First-principles data

freestanding ZrO2 membrane with (010) faces and 6 cation layers, derived from the monoclinic P21/c polymorph, under -3% biaxial strain, clean surfaces by r²SCAN+rVV10 (remark: not checked against measurements) -> magnitude of the cation off-centring relative to the anions, parallel to the surface, at the centre of the film 0.035 Å, mid-film cation–anion polar displacement (out-of-plane magnitude) 0.000 Å
T-phase (P42/nmc) Hf0.5Zr0.5O2 (112) film with 8 layers of metal ions and vacuum on both sides, Miller indices referred to a 3.6 × 3.6 × 5.2 Å cell, alternating Hf and Zr planes, 3 O replaced by NH per 37 Å² cell on each surface by r²SCAN+rVV10 (remark: not checked against measurements) -> magnitude of the cation off-centring relative to the anions, parallel to the surface, at the centre of the film 0.066 Å, mid-film cation–anion polar displacement (out-of-plane magnitude) 0.000 Å
freestanding (211)-oriented antipolar Pbca HfO2 thin film with a thickness of 5 cation layers, indices based on a 10.0 × 5.2 × 5.0 Å unit cell, +3% in-plane biaxial strain, no adsorbates by r²SCAN+rVV10 (remark: not checked against measurements) -> magnitude of the cation off-centring relative to the anions, parallel to the surface, at the centre of the film 0.097 Å, mid-film cation–anion polar displacement (out-of-plane magnitude) 0.019 Å
unsupported orthorhombic TiO2(001) film (α-PbO2 type, Pbcn, 3 cation layers), orientation given in the axes of a 4.5 × 5.5 × 4.9 Å cell, both faces clean by r²SCAN+rVV10 (remark: not checked against measurements) -> magnitude of the cation off-centring relative to the anions, parallel to the surface, at the centre of the film 0.040 Å, mid-film cation–anion polar displacement (out-of-plane magnitude) 0.000 Å